an independent-particle absorption spectrum (r2SCAN, shifted to HSE06's gap) predicts that BaCa2(AsO4)2 in R-3 (gap: HSE06, wavelength: 589, thickness: 500) has a calculated energy of the absorption threshold above the fundamental gap of 0.15 eV, a refractive index at 589 nm of 1.80 and a birefringence Δn at 589 nm of 0.004.

HSE06, with r2SCAN's spin-orbit correction predicts that Tl2Cu2SnTe4 in Fmm2, orthorhombic (wavelength: 630, thickness: 500, diameter: 5, bias: 0, gap: HSE06, bands: hse06) has a calculated bandgap of the photodiode absorber of 0.84 eV.

DFT-r2SCAN predicts that Zr4TlC3 in R-3m, rhombohedral has a signed spin polarisation of the current (majority +, minority −) of 0.00 %, a smallest principal plasma frequency of 2.64 eV, a largest principal value of the plasma frequency tensor of 3.60 eV, a resistivity scaling figure of merit ρ0 × λ of 25.3 10⁻¹⁶ Ω m², a best-axis resistivity scaling figure of merit ρ0 × λ of 21.5 10⁻¹⁶ Ω m² and a resistivity × electron MFP, worst axis of 39.7 10⁻¹⁶ Ω m².

DFT-r2SCAN gives monoclinic Cr3Se4 in C2/m, monoclinic an Ep,mid/Ep,max of the three principal plasma energies of 0.88, a flat-surface solar absorptance of 65 %, a daylight transmittance at a film thickness of 10 nm of 55 %, a plasmonic figure of merit −ε′/ε″ at 633 nm of 0.00, a R(633 nm) of 28 % and a polarised reflectance contrast ΔR at 633 nm of 6 points.

DFT-r2SCAN predicts that KSc2F7 in Cmmm, orthorhombic has a mass density of 3.11 g/cm^3, a decomposition energy (negative if stable) of -23 meV/atom and a cohesive energy (E_coh) of 5.57 eV/atom.

an independent-particle absorption spectrum (r2SCAN+rVV10, shifted to HSE06's gap) gives Sb3AsS6 in Pmc2_1, orthorhombic a maximum theoretical power conversion efficiency (PCE) of a solar absorber layer 30 nm thick of 11.7 %, a calculated energy of the absorption threshold above the fundamental gap of 0.19 eV, a birefringence Δn at 589 nm of 1.234 and a refractive index at 589 nm of 3.99.

a fit to the RPA's screening (on r2SCAN's bands) gives MgZr2O5 in Cmcm, orthorhombic an inverse range of the dielectric screening of 1.36 Å⁻¹.

DFT-r2SCAN gives SrZnBr4 in I41/a a lattice thermal conductivity along the a axis at 300 K from the Boltzmann transport equation with r2SCAN of 0.91 W/m·K, a b-axis lattice thermal conductivity at 300 K from the Boltzmann transport equation with r2SCAN of 0.91 W/m·K, a lattice thermal conductivity along the c axis at 300 K (BTE, r2SCAN) of 0.60 W/m·K, a phonon mean free path at 50% cumulative lattice thermal conductivity at 300 K (BTE, r2SCAN) of 9.2 nm, a κL (avg., isotopically pure, 300 K, r2SCAN-BTE) of 0.81 W/m·K and a Γ_4ph/Γ_total of heat-carrying phonons at 300 K (r2SCAN, BTE) of 13.9 %.